DFT results

rock-salt ZrN(001), 6.8 Å slab / DFT (LDA) / density of states within about 0.2 eV of the Fermi energy: 0.335 states/eV per atom
tetragonal ZnTh₂ (No. 140) / PET-MAD-S 1.6 (machine-learned potential) / C44: 27.87 GPa / Voigt-Reuss-Hill Poisson ratio ν_VRH: 0.323 / longitudinal wave speed c_L in a polycrystal: 3.032 km/s / S-wave velocity of the polycrystalline material: 1.549 km/s / Debye temperature Θ_D from the average sound velocity: 172.9 K
orthorhombic Sn₂Pb₃Se₂Te₃(010) (No. 44), 6.3 Å slab / PET-OMat-S (machine-learned potential) / surface energy per unit area: 0.07 J/m^2
hexagonal PtSrSb (No. 187) / DFT-PBEsol / unit cell dimension a: 4.511 Å / length of lattice vector c: 4.446 Å / density ρ: 8.572 g cm⁻³ / average nearest-neighbor distance: 2.878 Å / average distance from Sr to its 12 nearest neighbors: 3.424 Å; vs experiment: a = 4.504, c = 4.507 Å (ordered AlB2 type)
tetragonal AuZr₂(100) (No. 139), 6.6 Å slab / DFT-r2SCAN / density of states within about 0.2 eV of the Fermi energy: 1.067 states/eV per atom
monoclinic ordered Hf₀.₅Ti₀.₅O₂(001) (No. 4), 10.1 Å slab / DFT-PBEsol / average nearest-neighbor distance: 1.962 Å / distance between the top and bottom atomic planes of the slab: 9.316 Å / closest atom–atom distance: 1.891 Å
MnP-type CrP (Pnma) / DFT-PBEsol / formation energy per atom: -0.66 eV atom⁻¹; vs experiment: formation enthalpy = -106.7 kJ/mol (298 K, relative to red phosphorus)
3C-SiC(110), 7.7 Å layer with hydrogen surface passivation / SCAN / conduction band minimum below the vacuum level: 2.87 eV
rhombohedral Zn₄CdS₄Se (No. 160) / Stillinger-Weber (force field) (remark: without LO-TO splitting) / ω_max(Γ): 458 1/cm
orthorhombic Ti₂NbHf₂C₅ (No. 44) / PET-MAD-S 1.6 (machine-learned potential) / volume: 11.3 Å³/atom
HfSnS2Se2, sheet / WC / work function: 6.19 eV
rhombohedral CdCl₂ (No. 166), Sb-for-Cd substitution, doped with 8.33% antimony / PBE+D3(BJ) / unit cell dimension a: 3.920 Å / length of lattice vector c: 17.46 Å / average distance from the impurity site to the 6 nearest atoms: 2.870 Å / volumetric strain based on volume per atom: 1.974 %
trigonal ZrTe₂ (No. 164), two-dimensional crystal, 2-layer stack / DFT (LDA) / work function: 5.16 eV
ScGe2SbTe5 (P3m1), neutral Sc-on-Sb antisite, 36-atom cell, from the pure elements / DFT (LDA) (remark: doubtful: it includes the strain energy of another functional's geometry) / formation energy: -2.64 eV
tetragonal zircon VBiO₄(110) (No. 141), 5.2 Å slab / HSEsol / ionization potential: 8.85 eV
tetragonal In₂Au(100) (No. 129), 3.5 Å slab / DFT-PBE / density of states within about 0.2 eV of the Fermi energy: 0.408 states/eV per atom